First-principles data

At the r²SCAN+rVV10 level, a film of face-centered cubic Al(111) on rhombohedral Bi2Te2Se(0001) (remark: this method failed a lab check: work of separation) shows an ideal work of separation of 0.440 J/m2. According to r²SCAN+rVV10, a film of rhombohedral Bi3Se4(0001) on L12-ordered CuAu3(111) has an ideal work of separation of 0.717 J/m2, a d_min (film–substrate) of 2.62 Å and a contact potential of -0.588 eV.